Simulation summary

Task: estimate the ωB97M-V/SMD//B3LYP-D4 with no outer waters result for aqueous [Zr(C4H4O5)(OH)2(H2O)2] (distorted pentagonal bipyramidal, singlet, ligand bound by 1 alcohol OH and 2 carboxyl O, protonated at coordinated alcohol O; ligand, in any protonation state: L-malate).
Answer: smallest Wiberg bond index for carboxy O atoms bound to Zr 0.47, Zr–O(ligand carboxyl) Wiberg bond order (max.) 0.49, Wiberg bond order between Zr and the ligand's alcohol OH 0.29, smallest WBI between Zr and coordinated OH⁻ 0.83, largest Zr–O(hydroxo) Wiberg bond index 0.89 and Zr–Ow Wiberg bond index (min) 0.29